Computed values

LDA run on ordered Sn₀.₅Ge₀.₂₅Si₀.₂₅O₂ in C2/m finished: orientationally averaged effective hole mass (harmonic average) = 1.364 m_e